Within DFT-HSE06, Be on In's site in zinc-blende InP in F-43m is found to have a distance from the Be atom to its nearest neighbour, P (charge -1) of 2.27 Å and a displacement of the Be atom from the lattice site (charge -1) of 0.05 Å.